Relaxed structures from a DFT study of the aqueous cleavage of the Sn-O bond of Sn(CH3)(OH)2-OSn(OH)2CH3 (a cluster model of a tin-oxo resist) by HF with H3O⁺; 3 further explicit waters, its parts already together

They can include metastable forms and fragments. Learned potentials proposed many of the starting structures.

An intermediate (2 C, 1 F, 20 H, 9 O and 2 Sn atoms, charge +1, singlet), relaxed in B3LYP-D4 in a continuum of water:
34
pbc="F F F"
C 2.704 0.613 -2.154
Sn 1.394 0.756 -0.496
O 1.071 3.002 -0.678
O 1.838 1.153 1.443
O -0.562 0.486 -0.447
Sn -1.862 1.281 0.948
C -3.619 0.157 0.544
O -0.506 0.43 2.433
O -1.322 3.122 0.273
F -2.54 2.28 2.61
O 1.806 -1.349 0.151
O 1.212 -2.989 -1.897
O -1.282 -2.111 -0.729
O -0.253 -2.112 1.765
H 2.456 -0.314 -2.687
H 2.554 1.495 -2.788
H 3.729 0.576 -1.76
H 0.134 3.196 -0.332
H 2.048 2.09 1.585
H -4.491 0.761 0.824
H -3.629 -0.093 -0.524
H -3.567 -0.756 1.153
H 0.429 0.749 2.228
H -1.039 -1.146 -0.71
H -0.766 -2.273 0.927
H 1.187 -1.664 0.86
H 1.679 -1.99 -0.601
H -0.54 -2.527 -1.209
H 1.561 -3.895 -1.899
H 1.447 -2.623 -2.765
H 1.116 3.34 -1.588
H -1.586 3.816 0.9
H -0.349 -2.897 2.325
H -0.455 -0.565 2.295

An intermediate (2 C, 1 F, 20 H, 9 O and 2 Sn atoms, charge +1, singlet), relaxed in B3LYP-D4 in a continuum of water:
34
pbc="F F F"
C -1.044 -2.937 2.224
Sn -0.423 -1.153 1.268
O 0.064 0.601 2.146
O 1.764 -1.711 1.632
O 0.08 -0.962 -0.63
Sn 0.385 0.697 -1.682
C 2.057 0.886 -2.974
O -0.849 2.228 -1.208
O 1.532 1.552 0.104
F -1.055 0.069 -3.043
O -2.481 -0.389 0.852
O -3.153 -0.867 -1.662
O 3.612 -0.172 0.382
O -2.066 2.215 1.174
H -2.134 -2.9 2.344
H -0.742 -3.774 1.582
H -0.535 -2.987 3.195
H -0.68 1.237 2.123
H 2.025 -1.793 2.564
H 2.294 1.955 -3.06
H 2.893 0.341 -2.517
H 1.794 0.461 -3.951
H -1.568 2.275 -1.859
H -3.948 -0.39 -1.946
H 3.921 -0.534 -0.465
H -2.763 -0.564 -0.1
H -2.521 0.601 0.973
H 4.415 0.037 0.884
H 2.46 -1.15 1.192
H -2.422 -0.521 -2.23
H 1.034 1.333 0.944
H 2.382 1.052 0.195
H -2.707 2.935 1.261
H -1.62 2.327 0.288

An intermediate (2 C, 1 F, 20 H, 9 O and 2 Sn atoms, charge +1, singlet), relaxed in B3LYP-D4 in a continuum of water:
34
pbc="F F F"
C 3.469 0.555 -1.143
Sn 1.404 0.088 -0.895
O 0.611 2.018 -1.649
O 1.503 1.091 1.165
O -0.571 -0.201 -0.339
Sn -2.128 0.864 0.755
C -3.644 -0.551 0.299
O -1.602 2.414 -0.438
O -0.805 0.663 2.291
F -3.183 2.175 1.928
O 1.68 -1.781 0.291
O -1.263 -2.324 -1.9
O 0.127 -1.892 2.38
O 0.902 -0.937 -2.606
H 3.752 0.315 -2.176
H 3.606 1.625 -0.939
H 4.043 -0.052 -0.43
H -0.259 2.284 -1.179
H 1.712 2.038 1.116
H -3.306 -1.53 0.664
H -4.569 -0.239 0.799
H -3.769 -0.569 -0.791
H -1.868 3.274 -0.077
H -0.934 -1.004 -0.798
H -0.234 -0.973 2.465
H 1.105 -1.845 1.127
H 2.597 -1.947 0.567
H 0.597 -2.066 3.21
H -1.047 -3.18 -1.501
H -0.421 -2.011 -2.323
H 1.226 2.767 -1.573
H -1.079 1.151 3.085
H 1.692 -1.231 -3.085
H 0.654 1.01 1.7

The products' complex (2 C, 1 F, 20 H, 9 O and 2 Sn atoms, charge +1, singlet), relaxed in B3LYP-D4 in a continuum of water:
34
pbc="F F F"
C 0.198 -0.08 4.536
Sn -0.228 -0.408 2.482
O -2.554 -1.646 -0.339
O -1.169 1.025 1.386
O 1.585 0.865 1.826
Sn 0.767 0.102 -2.187
C -0.643 0.068 -3.778
O 2.069 0.557 -0.706
O -0.025 -1.55 -1.043
F 2.206 -1.118 -2.953
O 0.79 -1.806 1.407
O -1.951 -1.525 2.285
O -0.448 1.586 -1.009
O 1.827 1.917 -3.207
H 1.198 -0.484 4.744
H 0.174 1.003 4.716
H -0.565 -0.593 5.135
H -2.4 -1.618 0.648
H -2.121 0.837 1.341
H -1.457 -0.608 -3.486
H -1.02 1.088 -3.931
H -0.133 -0.3 -4.678
H 2.884 0.042 -0.812
H -1.022 -1.548 -0.88
H 1.764 0.777 0.831
H 0.378 -1.674 -0.119
H 1.492 1.815 2.007
H 1.751 -1.68 1.463
H -3.055 -0.842 -0.542
H -1.874 -2.402 2.692
H -0.715 1.341 -0.051
H -1.265 1.861 -1.457
H 2.305 2.496 -2.588
H 1.256 2.503 -3.733

The reactants' complex (2 C, 1 F, 20 H, 9 O and 2 Sn atoms, charge +1, singlet), relaxed in B3LYP-D4 in a continuum of water:
34
pbc="F F F"
C 3.506 -1.13 -0.538
Sn 1.432 -0.7 -0.286
O 1.516 0.812 -1.978
O 0.925 -1.986 1.277
O -0.498 -0.145 -0.348
Sn -1.678 0.636 1.03
C -3.776 0.419 1.224
O -0.428 1.718 2.2
O -1.802 2.398 -0.29
F 0.151 2.847 -1.65
O 0.783 -2.227 -1.827
O -1.555 -1.203 -2.53
O -1.167 -1.099 2.395
O 1.853 1.041 1.105
H 3.614 -1.839 -1.369
H 4.032 -0.192 -0.756
H 3.871 -1.573 0.398
H 2.415 1.103 -2.2
H 1.692 -2.25 1.807
H -4.162 0.104 0.245
H -3.976 -0.338 1.993
H -4.184 1.398 1.508
H -0.456 1.427 3.126
H -0.946 2.611 -0.871
H -0.308 -1.545 2.031
H 1.046 1.362 1.621
H 1.434 -2.386 -2.53
H -1.853 -1.786 2.433
H -1.52 -0.588 -3.277
H -1.301 -0.666 -1.729
H 0.951 1.665 -1.842
H -2.081 3.222 0.142
H -0.076 -1.963 -2.273
H 2.55 0.853 1.756
